First-principles data

- MnGe2I6 (P-31m): r²SCAN+U+rVV10 electron mass (in the ab plane) 0.41 m_e, electron mass (along c) 0.76 m_e
- K2Np2VS6 (C2/m): r²SCAN+rVV10 electron mass (along b) 7.3 m_e, electron mass (along a) 7.9 m_e
- antimony(III) oxyfluoride (SbOF) (P21/c): r²SCAN+rVV10 electron mass (at 5° from [10−1]) 0.60 m_e, electron mass (at 4° from [101]) 0.81 m_e, electron mass (along b) 1.6 m_e
- C12H8O4 (P-1): r²SCAN+rVV10 electron mass (at 12° from [01−1]) 0.91 m_e, electron mass (at 3° from a) 2.2 m_e, electron mass (at 16° from [011]) 5.1 m_e